* Mn3BeO6 in No. 146: PBEsol+DMFT largest lasting moment of a d shell in the paramagnet 4.809 μB, largest instantaneous moment of a d shell 4.829 μB
* ZrNbCN in P21/m: PBEsol+DMFT largest lasting moment of a d shell in the paramagnet 0.101 μB, largest instantaneous moment of a d shell 1.642 μB, mass enhancement of the quasiparticles 1.060
* GaRu3 in No. 225: PBEsol+DMFT largest lasting moment of a d shell in the paramagnet 0.867 μB, largest instantaneous moment of a d shell 1.766 μB, mass enhancement of the quasiparticles 1.925
* In2Cu2NiCo3 in No. 69: PBEsol+DMFT largest lasting moment of a d shell in the paramagnet 1.215 μB, largest instantaneous moment of a d shell 1.684 μB, mass enhancement of the quasiparticles 4.003
* NiAsSe in No. 31: PBEsol+DMFT largest lasting moment of a d shell in the paramagnet 0.114 μB, largest instantaneous moment of a d shell 1.047 μB, mass enhancement of the quasiparticles 1.231
* Mn2Ge in P63/mmc, +1.5% shear strain between [0001] and [11-20]: PBEsol+DMFT largest lasting moment of a d shell in the paramagnet 3.241 μB, largest instantaneous moment of a d shell 3.462 μB
* L12 MnPt3 in Pm-3m: PBEsol+DMFT largest lasting moment of a d shell in the paramagnet 3.956 μB, largest instantaneous moment of a d shell 4.062 μB
* 3R-MoTe2, -1.5% biaxial strain in the (0001) plane: PBEsol+DMFT largest lasting moment of a d shell in the paramagnet 0.000 μB, largest instantaneous moment of a d shell 1.779 μB
* In4CuNi in No. 123, on the lattice of NiAgIn4: PBEsol+DMFT largest lasting moment of a d shell in the paramagnet 0.049 μB, largest instantaneous moment of a d shell 0.955 μB, mass enhancement of the quasiparticles 1.100
* Al3CoPt2Ti3 in No. 189: PBEsol+DMFT largest lasting moment of a d shell in the paramagnet 0.336 μB, largest instantaneous moment of a d shell 1.592 μB, mass enhancement of the quasiparticles 1.292
* MnP-type NiSi in No. 62: PBEsol+DMFT largest lasting moment of a d shell in the paramagnet 0.000 μB, largest instantaneous moment of a d shell 0.973 μB, mass enhancement of the quasiparticles 1.106
* Heusler AlPd2Zr in No. 225, +1% biaxial strain in the (001) plane: PBEsol+DMFT largest lasting moment of a d shell in the paramagnet 0.004 μB, largest instantaneous moment of a d shell 0.776 μB, mass enhancement of the quasiparticles 1.015
* Mn3LiS4F2 in No. 164, +2% uniaxial strain along [11-20]: PBEsol+DMFT largest lasting moment of a d shell in the paramagnet 4.643 μB, largest instantaneous moment of a d shell 4.680 μB
* Pt2NbS6 in No. 12: PBEsol+DMFT largest lasting moment of a d shell in the paramagnet 0.450 μB, largest instantaneous moment of a d shell 1.686 μB, mass enhancement of the quasiparticles 1.269
* Rh5Cr in No. 65: PBEsol+DMFT largest lasting moment of a d shell in the paramagnet 0.981 μB, largest instantaneous moment of a d shell 2.328 μB, mass enhancement of the quasiparticles 1.501
* Au5Cr in No. 65, -2.25% biaxial strain in the (001) plane: PBEsol+DMFT largest lasting moment of a d shell in the paramagnet 4.455 μB, largest instantaneous moment of a d shell 4.520 μB
* GaAgTi2 in No. 225, on the lattice of Sc2AgGa: PBEsol+DMFT largest lasting moment of a d shell in the paramagnet 0.564 μB, largest instantaneous moment of a d shell 1.756 μB, mass enhancement of the quasiparticles 1.659
* TiVSeTe3 in P3m1: PBEsol+DMFT largest lasting moment of a d shell in the paramagnet 0.849 μB, largest instantaneous moment of a d shell 2.024 μB, mass enhancement of the quasiparticles 1.757
* Hf4Ti4BiAsSb2 in Amm2: PBEsol+DMFT largest lasting moment of a d shell in the paramagnet 0.240 μB, largest instantaneous moment of a d shell 1.652 μB, mass enhancement of the quasiparticles 1.230
* FeN2 in No. 58: PBEsol+DMFT (remark: doubtful: differences from other cells or methods may come from unequal k-meshes, smearings or other settings) largest lasting moment of a d shell in the paramagnet 0.620 μB, largest instantaneous moment of a d shell 1.694 μB, mass enhancement of the quasiparticles 1.741
* TiTe2 in Fd-3m: PBEsol+DMFT largest lasting moment of a d shell in the paramagnet 0.076 μB, largest instantaneous moment of a d shell 1.476 μB
* AlB2-type NbB2 in P6/mmm, +3.6% shear strain between [11-20] and [0001]: PBEsol+DMFT largest lasting moment of a d shell in the paramagnet 0.097 μB, largest instantaneous moment of a d shell 1.678 μB, mass enhancement of the quasiparticles 1.062
* LaPdSi in P63/mmc: PBEsol+DMFT largest lasting moment of a d shell in the paramagnet 0.028 μB, largest instantaneous moment of a d shell 0.752 μB, mass enhancement of the quasiparticles 1.008
* NiCN2 in No. 187: PBEsol+DMFT largest lasting moment of a d shell in the paramagnet 1.703 μB, largest instantaneous moment of a d shell 1.791 μB
* CuTi3 in No. 71: PBEsol+DMFT largest lasting moment of a d shell in the paramagnet 0.336 μB, largest instantaneous moment of a d shell 1.702 μB, mass enhancement of the quasiparticles 1.326
* Pd3Al in P4/mbm: PBEsol+DMFT largest lasting moment of a d shell in the paramagnet 0.018 μB, largest instantaneous moment of a d shell 0.670 μB, mass enhancement of the quasiparticles 1.023
* Cs2KRhH6 in Fm-3m: PBEsol+DMFT largest lasting moment of a d shell in the paramagnet 0.000 μB, largest instantaneous moment of a d shell 1.057 μB
* CdCuOS in P4/nmm, +1.5% biaxial strain in the (100) plane, other dimensions held: PBEsol+DMFT largest lasting moment of a d shell in the paramagnet 0.720 μB, largest instantaneous moment of a d shell 0.882 μB
* TiZrC in No. 12: PBEsol+DMFT largest lasting moment of a d shell in the paramagnet 0.110 μB, largest instantaneous moment of a d shell 1.554 μB, mass enhancement of the quasiparticles 1.079
* Ni2CoRu3 in No. 47: PBEsol+DMFT largest lasting moment of a d shell in the paramagnet 0.529 μB, largest instantaneous moment of a d shell 1.577 μB, mass enhancement of the quasiparticles 1.515
* CrNi5 in F-43m: PBEsol+DMFT (remark: not the ground state) largest lasting moment of a d shell in the paramagnet 4.014 μB, largest instantaneous moment of a d shell 4.160 μB
* Al4NiPtRh2 in No. 166: PBEsol+DMFT largest lasting moment of a d shell in the paramagnet 0.136 μB, largest instantaneous moment of a d shell 1.100 μB, mass enhancement of the quasiparticles 1.171